As measured, CuGaTe2 (I-42d) has a formation enthalpy of -168.2 kJ/mol. When chalcopyrite CuGaTe2 (I-42d) is calculated with PET-MAD-S 1.6 (machine-learned potential), the heat of formation is -0.36 eV per atom.
When Mn$_2$N (Pnnm, no. 58) is calculated with DFT-r2SCAN (remark: doubtful: it includes the strain energy of another functional's geometry), the heat of formation is -0.31 eV per atom.